Benchmark for BaCu (P63/mmc)

### Lattice constant a
| source | value | notes |
|---|---|---|
| GGA-PBE | 4.486 Å | calculated |
| r²SCAN | 4.461 Å | calculated |
| expt. | 4.499 Å | - |

### Lattice constant c
| source | value | notes |
|---|---|---|
| GGA-PBE | 16.7 Å | calculated |
| r²SCAN | 16.56 Å | calculated |
| expt. | 16.25 Å | - |